First-principles data

zirconia (ZrO2) (P42/nmc), Be_Zr defect, chemical potentials referenced to the elemental phases by HSE06 (remark: a hybrid suits this metal reservoir poorly; not checked against measurements) → formation energy at the VBM for charge state +4 2.17 eV, formation energy at the VBM for charge state +3 3.23 eV, formation energy at the VBM for charge state +2 4.67 eV
Al8SbAs7 (F-43m), F on Sb's site, an ordered alloy, in the growth that favours it most, with chemical potentials relative to the elements of -5.17 eV for F and -0.54 eV for Sb by r2SCAN with HSE06 band edges (remark: not checked against measurements) → formation energy at the VBM for charge state +2 1.10 eV, formation energy at the VBM for charge state +1 1.84 eV, formation energy at the VBM for charge state 0 2.40 eV, midgap formation energy 2.40 eV
ordered In0.25Al0.75P (P-43m), Ba_Al defect, ordered alloy, at the chemical-potential limit that minimizes the defect formation energy, μ_Ba = -2.41 eV and μ_Al = -1.19 eV referenced to the elements by r2SCAN with HSE06 band edges (remark: not converged with the cell's size; not checked against measurements) → formation energy at the VBM for charge state +2 2.79 eV, formation energy at the VBM for charge state +1 3.11 eV, formation energy at the VBM for charge state -1 4.53 eV, midgap formation energy 3.33 eV
cubic Sc2O3 (Ia-3), Ca on Sc's site, on the 8a site with 6 O neighbours at a mean 2.12 Å, in the growth that favours it most, with chemical potentials relative to the elements of -5.43 eV for Ca and -8.01 eV for Sc by r2SCAN with HSE06 band edges (remark: not checked against measurements) → formation energy at the VBM for charge state +1 1.38 eV, formation energy at the VBM for charge state -1 2.81 eV, midgap formation energy -0.04 eV
wurtzite beryllium oxide (P63mc), P_Be defect, chemical potentials referenced to the elemental phases by HSE06 (remark: an unsure finite-size correction; not checked against measurements) → formation energy at the VBM for charge state -5 47.01 eV
tetragonal perovskite barium titanate, Pt_Ba defect, dopant-favourable growth limit, (Δμ_Pt, Δμ_Ba) = (0, -5.78) eV with respect to the elements by r2SCAN with HSE06 band edges (remark: the perfect host is probably unstable at 0 K; not converged with the cell's size; an unsure finite-size correction; not checked against measurements) → formation energy at the VBM for charge state +6 -3.53 eV
hexagonal lanthanum oxide (P-3m1), Zn_i defect, chemical potentials referenced to the elemental phases by HSE06 (remark: a lower state may be missing; not checked against measurements) → formation energy at the VBM for charge state -4 23.15 eV
rock-salt lead selenide, Ar_i defect, dopant-favourable growth limit, μ_Ar − μ_Ar(elemental) = 0 eV by r2SCAN+rVV10 with HSE06 band edges (remark: a lower state may be missing; not checked against measurements) → formation energy at the VBM for charge state 0 3.00 eV, midgap formation energy 3.00 eV
Aurivillius-phase SrBi2Ta2O9 (Cmc21), W on Sr's site, in the growth that favours it most, with chemical potentials relative to the elements of -3.29 eV for W and -5.01 eV for Sr by r2SCAN with HSE06 band edges (remark: not checked against measurements) → formation energy at the VBM for charge state +4 -6.48 eV, formation energy at the VBM for charge state +3 -3.85 eV, formation energy at the VBM for charge state +2 -0.77 eV, formation energy at the VBM for charge state +1 2.56 eV, formation energy at the VBM for charge state 0 6.29 eV, midgap formation energy 1.05 eV
ordered In0.5Al0.5P (P-4m2), N_P defect, dopant-favourable growth limit, (Δμ_N, Δμ_P) = (-2.52, -0.76) eV with respect to the elements by r2SCAN with HSE06 band edges (remark: not checked against measurements) → formation energy at the VBM for charge state 0 2.42 eV, formation energy at the VBM for charge state -2 6.94 eV, midgap formation energy 2.42 eV
ordered AlSb0.75As0.25 (P-43m), Li_i defect, chemically ordered alloy, growth conditions giving the lowest formation energy, Δμ(Li) = -0.85 eV with respect to elemental Li by r2SCAN+rVV10 with HSE06 band edges + a hydrogenic model with r2SCAN's band mass (remark: a lower state may be missing; not checked against measurements) → formation energy at the VBM for charge state 0 0.85 eV
HfZrO4 (P21), Pt on Zr's site, an ordered alloy, with the pure elements as reservoirs by HSE06 (remark: a hybrid suits this metal reservoir poorly; not checked against measurements) → formation energy at the VBM for charge state -2 16.37 eV, formation energy at the VBM for charge state -4 24.71 eV